Mg8Cu2In (C2/m)
functional: r²SCAN
Cu 3d contribution to N(E_F) in states per eV per Cu atom: 0.039
In 5s contribution to N(E_F) in states per eV per In atom: 0.070
In 5p contribution to N(E_F) in states per eV per In atom: 0.54

Ni2TaGa (P63/mmc)
functional: r²SCAN
Ni 3d contribution to N(E_F) in states per eV per Ni atom: 0.56
Ta 5d contribution to N(E_F) in states per eV per Ta atom: 0.76
Ga 4s contribution to N(E_F) in states per eV per Ga atom: 0.009
Ga 4p contribution to N(E_F) in states per eV per Ga atom: 0.31

Ba3In3Al (C2/m)
functional: r²SCAN
Ba 5d contribution to N(E_F) in states per eV per Ba atom: 0.47
In 5s contribution to N(E_F) in states per eV per In atom: 0.025
In 5p contribution to N(E_F) in states per eV per In atom: 0.56
Al 3p contribution to N(E_F) in states per eV per Al atom: 0.24

Y2Co2SnC (Immm)
functional: r²SCAN
Y 4d contribution to N(E_F) in states per eV per Y atom: 0.65
Co 3d contribution to N(E_F) in states per eV per Co atom: 0.75
Sn 5s contribution to N(E_F) in states per eV per Sn atom: 0.010
Sn 5p contribution to N(E_F) in states per eV per Sn atom: 0.43
C 2p contribution to N(E_F) in states per eV per C atom: 0.20

Ag5Au2Al (Pbam)
functional: r²SCAN
Ag 4d contribution to N(E_F) in states per eV per Ag atom: 0.042
Au 5d contribution to N(E_F) in states per eV per Au atom: 0.074
Al 3p contribution to N(E_F) in states per eV per Al atom: 0.45

V2ZnAl (P4/mmm)
functional: r²SCAN
V 3d contribution to N(E_F) in states per eV per V atom: 0.48
Zn 3d contribution to N(E_F) in states per eV per Zn atom: 0.008
Al 3p contribution to N(E_F) in states per eV per Al atom: 0.13

ScHf3N (Pmn21)
functional: r²SCAN
Sc 3d contribution to N(E_F) in states per eV per Sc atom: 0.71
Hf 5d contribution to N(E_F) in states per eV per Hf atom: 0.72
N 2p contribution to N(E_F) in states per eV per N atom: 0.065

MnPtCu4 (C2/m)
functional: r²SCAN
Mn 3d contribution to N(E_F) in states per eV per Mn atom: 0.31
Pt 5d contribution to N(E_F) in states per eV per Pt atom: 0.26
Cu 3d contribution to N(E_F) in states per eV per Cu atom: 0.10

Y3Ni4 (Cmcm)
functional: r²SCAN
Y 4d contribution to N(E_F) in states per eV per Y atom: 0.66
Ni 3d contribution to N(E_F) in states per eV per Ni atom: 0.51

MnFe3Ni6 (P21/m)
functional: r²SCAN
Mn 3d contribution to N(E_F) in states per eV per Mn atom: 0.23
Fe 3d contribution to N(E_F) in states per eV per Fe atom: 0.55
Ni 3d contribution to N(E_F) in states per eV per Ni atom: 0.42

Mg5Zn2Sn (I4/mcm)
functional: r²SCAN
Zn 3d contribution to N(E_F) in states per eV per Zn atom: 0.005
Sn 5s contribution to N(E_F) in states per eV per Sn atom: 0.045
Sn 5p contribution to N(E_F) in states per eV per Sn atom: 0.34

Ni3Te2 (R32)
functional: r²SCAN
Ni 3d contribution to N(E_F) in states per eV per Ni atom: 0.42
Te 5s contribution to N(E_F) in states per eV per Te atom: 0.027
Te 5p contribution to N(E_F) in states per eV per Te atom: 0.24

Pt2AuZn8 (Immm)
functional: r²SCAN
Pt 5d contribution to N(E_F) in states per eV per Pt atom: 0.14
Au 5d contribution to N(E_F) in states per eV per Au atom: 0.058
Zn 3d contribution to N(E_F) in states per eV per Zn atom: 0.006

BaAg2GaGe (P4/nmm)
functional: r²SCAN
Ba 5d contribution to N(E_F) in states per eV per Ba atom: 0.57
Ag 4d contribution to N(E_F) in states per eV per Ag atom: 0.092
Ga 4s contribution to N(E_F) in states per eV per Ga atom: 0.059
Ga 4p contribution to N(E_F) in states per eV per Ga atom: 0.66
Ge 4s contribution to N(E_F) in states per eV per Ge atom: 0.033
Ge 4p contribution to N(E_F) in states per eV per Ge atom: 0.78

Pd5Pt2Cu (I4/mmm)
functional: r²SCAN
Pd 4d contribution to N(E_F) in states per eV per Pd atom: 1.60
Pt 5d contribution to N(E_F) in states per eV per Pt atom: 1.69
Cu 3d contribution to N(E_F) in states per eV per Cu atom: 0.41

V3Ir3Pt2 (Immm)
functional: r²SCAN
V 3d contribution to N(E_F) in states per eV per V atom: 1.02
Ir 5d contribution to N(E_F) in states per eV per Ir atom: 0.42
Pt 5d contribution to N(E_F) in states per eV per Pt atom: 0.27